Simulation summary

[r2SCAN molecular dynamics] cubic GaSb (gallium antimonide) (No. 216), primary knock-on gallium atom, one 6.91 eV recoil event along [0.34 0.92 -1] in a 144-atom cell at 0 K, 4-fold coordinated by Sb, launched 49° from the vector to a bonded neighbour, initial line of flight passing 1.1 Å from the Ga atom 4.2 Å ahead: number of surviving Ga vacancies = 1, number of surviving Sb vacancies = 0.00, number of displaced atoms remaining (interstitial, off-site or antisite) = 1, like-atom replacement count = 0.00, distance between the initial and final positions of the primary knock-on atom (PKA) = 5.2 angstrom